Calculated properties

formula & functional & remark & energy change of the surface reaction, each species adsorbed on its own [eV] \\
\hline
TaCl₅* + SiCl₃* → TaCl₄* + SiCl₄* on TaSi₂(10-12) (Si termination) & rev-vdW-DF2 & this method puts whole depositions too far uphill & 0.65 \\